[r2SCAN+rVV10] Ta(NMe2)5 adsorbed on hydroxylated monoclinic HfO2(-111), with 2.3 terminal OH and 2.3 bridging OH per nm², coverage 0.76 per nm², reacted: TaC10H31N5 (with H from the surface, on Hf and O) (remark: not checked against measurements; other products may be lower): reactive adsorption energy from the gas (negative if exothermic) = -2.34 eV
[r2SCAN+rVV10] SiPh(OMe)3 adsorbed on dried amorphous SiO2, with strained, exposed Si and 1.4 free OH per nm², coverage 0.69 per nm², reacted: split into SiC8H11O2 (on O) and CH3O (on Si), 1 Si-O bond opened (remark: this method missed its lab check; one small patch, and a learned potential made the glass; the surface is metastable, as it has a lower form; other products may be lower): reactive adsorption energy from the gas (negative if exothermic) = -2.23 eV